crystal, method, magnetic moment [μB/atom]
cubic double perovskite Ba2ZnWO6, r²SCAN, 0.00